Simulation summary

Al₄InAs₃Sb₂ (space group Imm2) was studied in HSE06, where its calculated band gap equals 1.5 eV.